DFT results

Formula, Case, Functional, Remark, Harmonic vibrational wavenumber ν̃ [1/cm]
amorphous SiO2 with 4.1 OH per nm², "band of the Si-O stretch of OH bonded to Si (mixed with the motion of the slab's own bonds; bend of OH bonded to Si; the higher in wavenumber of 2 such; one mode per cell) at the reacting site after the step O-H* + O-Si(nPr)Cl2* → (O)2Si(nPr)Cl* + HCl (earlier: Si(nPr)Cl3 binds at O-H and loses Cl as HCl), 1.5 nm² cell", r2SCAN+rVV10, "such values missed their lab check in r2SCAN+rVV10; one small patch, and a learned potential made the glass; the product may have lower forms", 1033